| Formula | Case | Functional | Remark | Alloy formation energy referenced to the corresponding PbSnSe3 and PbSnS3 sheets [meV per atom] |
|---|---|---|---|---|
| Sn2Pb2Se5S | sheet | SCAN | doubtful: it includes the strain energy of another functional's geometry | 4.358 |